Computed values

With r²SCAN, we obtain for interstitial H near the interface of amorphous ZrO2 on amorphous Al2O3 (0.3 Å into the amorphous Al2O3 from interface 2, bonded to 1 O at charge +1, bonded to 2 Zr at charge -1) (remark: one site in one model; the same calculation in HSE06 missed its lab check) a thermodynamic charge-state transition energy (+1/-1) measured from the valence band top of amorphous ZrO2 of 2.76 eV.